Computed values

crystal; symmetry; system; functional; remark; result; lab value
zirconium monocarbide; F-43m, No. 216; on the lattice of SnC; GW (G0W0@PBEsol); -; theoretical smallest direct gap 0.529 eV; -
indium(III) fluoride; Pm-3m, No. 221; -1.2% biaxial strain in the (001) plane; HSE06@PBE; -; theoretical band gap 6.1 eV; unstrained InF3 (R-3c): band gap = 8.2 eV
Zr3CaBa2O9; Cmmm, No. 65; on the lattice of Ba2CaTi3O9; HSE06; -; theoretical smallest direct gap 5.070 eV; -
trigonal tellurium; P3_121, No. 152; +3% biaxial strain in the (0001) plane, other dimensions held; LDA; -; "energy relative to the unstrained cell 11.52 meV/atom; mean in-plane stress, positive in tension 1.789 GPa"; -
Ni4PtFeMn2; Pmm2, No. 25; -; PBEsol; -; volume 11 Å³/atom; -
SnGe; I-4m2; +0.8% biaxial strain in the (001) plane; PET-MAD-S 1.6 (machine-learned potential); -; "energy relative to the unstrained cell 0.836 meV/atom; mean in-plane stress, positive in tension 0.574 GPa"; -
AlBN2; P3m1; at 16 GPa; AM05; -; mean electron mass 0.48 m_e; -
L11 CuPt; -; -; rVV10; -; "density of states within about 0.2 eV of the Fermi level 0.457 states/eV per atom; mean Fermi velocity 7.050 10⁵ m/s"; -
SnSiO4; Cmmm, No. 65; +1% uniaxial strain along [001], other dimensions held; PBE; -; "mean distance to the nearest neighbour 1.860 Å; shortest distance from O to its first shell of neighbours 1.776 Å; longest distance from O to its first shell of neighbours 2.297 Å"; -
rocksalt titanium monocarbide; -; -; SevenNet-l3i5 (machine-learned potential); -; energy of formation -0.9 eV/atom; formation enthalpy = -43.85 kcal/mol (cubic)
Ni2PtCo2; R3m, No. 160; -; EAM (force field); without LO-TO splitting; top optical phonon 301 cm-1; -
SnGa2Cd3O8; Cm, No. 8; +1.2% biaxial strain in the (001) plane; SevenNet-0 (machine-learned potential); -; volume 13 Å³/atom; -